Q: What does RPBE give for a single Ta adatom at a B step (with a triangular microfacet) of Ir(111)?
A: The ΔE(terrace → step foot) is -0.844 eV.